{"formula": "trigonal GeSi2C2Sn", "sg": "P3m1, No. 156", "case": "neutral Ge vacancy (V(Ge)) (site 2 of 2), 48 atoms per supercell", "xc": "PW91", "DOS near E_F (about ±0.4 eV) [states/eV per atom]": 0.085}
{"formula": "orthorhombic strontium zirconium trioxide (100) surface", "sg": "Pnma, No. 62", "case": "thickness t = 8.7 Å", "xc": "PW91", "E_vac − E_CBM [eV]": 2.03}
{"formula": "orthorhombic TiMoSi2 (100) surface", "sg": "Pmn21, No. 31", "case": "thickness t = 5.9 Å", "xc": "DFT-r2SCAN", "work function Φ [eV]": 4.47}
{"formula": "orthorhombic HfMoSi (010) surface", "sg": "Pnma, No. 62", "case": "thickness t = 3.5 Å", "xc": "DFT-PBEsol", "⟨d_NN⟩ [Å]": 2.466, "slab thickness between the outermost nuclei [Å]": 2.071, "smallest interatomic separation [Å]": 2.255}
{"formula": "rhombohedral CdGePAs (11-20) surface", "sg": "R3m, No. 160", "case": "thickness t = 10.2 Å", "xc": "DFT-PBE", "ionization potential (IP) [eV]": 4.81}
{"formula": "Cs2FI", "sg": "R-3m", "case": "(11-20) surface, 7.2 Å film", "xc": "DFT-PBEsol", "ionization potential (IP) [eV]": 4.57}
{"formula": "monoclinic ordered Hf0.5Zr0.5S2", "sg": "C2/m, No. 12", "case": "two-dimensional (2D) nanosheet, 1-layer", "xc": "PBE0@PBE", "theoretical electronic band gap [eV]": 2.80}
{"formula": "gahnite (zinc aluminate)", "case": "Li substitutional on Zn (Li(Zn)), on 1 of 4 sublattice sites", "xc": "PBE+D3", "remark": "doubtful", "total spin moment per cell [μB]": 0.000, "maximum spin magnetic moment on a single atom [μB]": 0.000}
{"formula": "trigonal YSc2N3 (10-10) surface", "sg": "P-3m1, No. 164", "case": "thickness t = 11.3 Å", "xc": "DFT-PBEsol", "DOS near E_F (about ±0.2 eV) [states/eV per atom]": 0.300}
{"formula": "trigonal Mo2SSe2Te", "sg": "P3m1, No. 156", "case": "I substitutional on Te (I(Te)), +1.5% biaxial strain in the (0001) plane, 1/4 doping", "xc": "PBE+D3(BJ)", "remark": "doubtful", "mean distance between the dopant and its 3 nearest neighbours [Å]": 2.779}
{"formula": "hexagonal niobium(IV) sulfide", "sg": "P63/mmc, No. 194", "case": "neutral S vacancy (V(S)), 24 atoms per supercell", "xc": "GFN1-xTB (tight binding)", "DOS near E_F (about ±0.4 eV) [states/eV per atom]": 0.944}
{"formula": "tetragonal ordered InP0.5As0.5 (110) surface", "sg": "I-42d, No. 122", "case": "thickness t = 4.3 Å", "xc": "DFT-PBEsol", "ionization potential (IP) [eV]": 5.25}
{"formula": "hexagonal KSr2AsI2 (11-20) surface", "sg": "P-6m2, No. 187", "case": "thickness t = 4.5 Å", "xc": "PBEsol+D3(BJ)", "remark": "doubtful: it includes the strain energy of another functional's geometry", "E_surf [J m-2]": 0.55}
{"formula": "tetragonal hafnium(IV) oxide (100) surface", "case": "thickness t = 9.0 Å", "xc": "optB88-vdW", "remark": "doubtful: it includes the strain energy of another functional's geometry", "E_surf [J m-2]": 1.83}
{"formula": "2H-SiC", "sg": "P63mc", "case": "(11-20) surface, 4.6 Å film, hydrogen-capped", "xc": "DFT-PBEsol", "excess energy per unit surface area vs. the bulk and free H2 molecules [J m-2]": 0.001}
{"formula": "monoclinic Si2GeN4", "sg": "P21/m, No. 11", "case": "O substitutional on N (O(N)) (site 2 of 4), on 1 of 16 sublattice sites", "xc": "DFT-r2SCAN", "substitutional energy [eV]": 1.08}
{"formula": "K2PbPCl", "sg": "Cmmm", "case": "(100) surface, 6.5 Å film", "xc": "DFT (LDA)", "work function Φ [eV]": 2.41}
{"formula": "wurtzite magnesium monoxide (11-20) surface", "case": "thickness t = 5.0 Å", "xc": "DFT-PBEsol", "ionization potential (IP) [eV]": 5.35, "observed": "MgO (Fm-3m): ionisation energy = 6.7 eV (MIES)"}
{"formula": "hexagonal TaW2C3 (11-20) surface", "sg": "P-6m2, No. 187", "case": "thickness t = 8.8 Å", "xc": "DFT-PBEsol", "DOS near E_F (about ±0.2 eV) [states/eV per atom]": 0.523}
{"formula": "orthorhombic HfSnS4 (110) surface", "sg": "Imma, No. 74", "case": "thickness t = 10.2 Å", "xc": "rev-vdW-DF2", "remark": "doubtful: it includes the strain energy of another functional's geometry", "E_surf [J m-2]": 0.52}
{"formula": "GST-124", "case": "two-dimensional (2D) nanosheet", "xc": "DFT-PBEsol", "E_vac − E_CBM [eV]": 4.13}
{"formula": "trigonal HfZrTiN3", "sg": "P3m1, No. 156", "case": "neutral N vacancy (V(N)) (next to 3 Ti and 3 Zr), 24-atom simulation cell, with respect to the elemental phases", "xc": "MACE-MPA-0 (machine-learned potential)", "ΔE_f [eV]": 2.80}
{"formula": "monoclinic In3Al3As5P", "sg": "Cm, No. 8", "xc": "DFT-r2SCAN", "V/N [Å3/atom]": 25.0}
{"formula": "orthorhombic FeNiSi2", "sg": "Pmn21, No. 31", "xc": "DFT-PBEsol", "remark": "without LO-TO splitting", "maximum zone-center phonon frequency (no LO-TO splitting) [1/cm]": 497}
{"formula": "rhombohedral ordered Sn0.5Ge0.5 (0001) surface", "sg": "R-3m, No. 166", "case": "H-terminated 7.1 Å slab", "xc": "DFT-r2SCAN", "E_vac − E_CBM [eV]": 4.34}
{"formula": "orthorhombic CdZn2S2Se (100) surface", "sg": "Imm2, No. 44", "case": "thickness t = 6.0 Å", "xc": "PBE+D4", "E_vac − E_CBM [eV]": 3.92}
{"formula": "hexagonal Pt2Sn3", "sg": "P63/mmc, No. 194", "xc": "DFT (LDA)", "DOS near E_F (about ±0.2 eV) [states/eV per atom]": 0.331}
{"formula": "tetragonal Ba2CuO2Te", "sg": "P4/mmm, No. 123", "case": "neutral O vacancy (V(O)), 24-atom simulation cell, with respect to the elemental phases", "xc": "MACE-MPA-0 (machine-learned potential)", "ΔE_f [eV]": 2.65}
{"formula": "trigonal Pb3S2Se (11-20) surface", "sg": "P-3m1, No. 164", "case": "thickness t = 6.3 Å", "xc": "DFT-PBEsol", "⟨d_NN⟩ [Å]": 2.877, "slab thickness between the outermost nuclei [Å]": 4.213, "smallest interatomic separation [Å]": 2.851}
{"formula": "BeFeCo2", "sg": "Fm-3m", "xc": "DFT-r2SCAN", "remark": "doubtful", "DOS near E_F (about ±0.4 eV) [states/eV per atom]": 0.560, "electron spin polarization in an energy window around E_F [%]": -39.86}
{"formula": "rhombohedral silver chromium disulfide (11-20) surface", "sg": "R3m, No. 160", "case": "thickness t = 7.1 Å", "xc": "DFT (LDA)", "maximum spin magnetic moment on a single atom [μB]": 3.250}
{"formula": "hexagonal close-packed titanium (10-10) surface", "case": "thickness t = 12.7 Å", "xc": "DFT-PBEsol", "DOS near E_F (about ±0.2 eV) [states/eV per atom]": 1.587}